Computed values

gas-phase negative ion formation via e⁻ + CHFCl2 → CHFCl + Cl⁻
functional: PBE0-D3(BJ)//ωB97X-D3(BJ)
remark: not checked against measurements
thermochemical threshold energy at 0 K: -0.17 eV

cubic BN, O interstitial (O(i)), q = +1, S = 1/2, no scattering by free electrons or holes
functional: PBEsol (partly with r²SCAN force constants) + T-matrix and Boltzmann transport
remark: the same calculation in r2SCAN missed its lab check on dopants that give free carriers; the defect's scattering is probably a little low; leaves out scattering by the defect's spin or reorientation; from a small supercell, whose images affect the defect strongly
threshold defect concentration (lowering the lattice thermal conductivity at 300 K by 10%): 6.6e+18 cm⁻³
threshold defect concentration (lowering the lattice thermal conductivity at 300 K by 50%): 1.1e+20 cm⁻³

wurtzite GaN [P63mc], Si–H defect pair (Si(Ga)–H(i)), charge 0, Cs symmetry, local vibrational mode: the 10th highest of 11, in a phonon gap
functional: DFT (r2SCAN)
share of the mode's kinetic energy (on the defect's Si): 0.44
share of the mode's kinetic energy (on an N 1.82 Å from the defect's Si, the highest in share of 3 such): 0.10
share of the mode's kinetic energy (on an N 1.82 Å from the defect's Si, the 2nd highest in share of 3 such): 0.09
share of the mode's kinetic energy (on a nearby Ga, the higher in share of 2 such): 0.07
share of the mode's kinetic energy (on a nearby Ga, the lower in share of 2 such): 0.07
share of the mode's kinetic energy (on an N 1.94 Å from the defect's Si): 0.04

reaction of HF2⁻ with the cyclic SiF2O(SiH2O)2 cluster in water (strained SiO2 model, breaking the Si–O bond of SiF2-O), microsolvated by 3 extra waters, 1 mol/L etchant, associative route
functional: LC-ωPBE-D3(BJ)/SMD//B3LYP-D4
remark: this method missed its lab check
Gibbs energy of the reactant complex relative to the separated reactants (25 °C): 21.9 kJ/mol
Gibbs energy of the first transition state relative to the separated reactants (Si-F forms, 25 °C): 25.8 kJ/mol
Gibbs energy of the first intermediate relative to the separated reactants (adduct, 25 °C): 10.5 kJ/mol
Gibbs energy of the second transition state relative to the separated reactants (Si-O forms and H transfer, 25 °C): 22.9 kJ/mol
Gibbs energy of the second intermediate relative to the separated reactants (adduct, 25 °C): 4.2 kJ/mol
Gibbs energy of the third transition state relative to the separated reactants (2 H transfers, 25 °C): 13.3 kJ/mol